First-principles data

Task: estimate the SevenNet-0 (machine-learned potential) result for ordered W₀.₅Mo₀.₅Co₃ (#123) (remark: without LO-TO splitting).
Answer: top zone-centre optical mode 262 cm⁻¹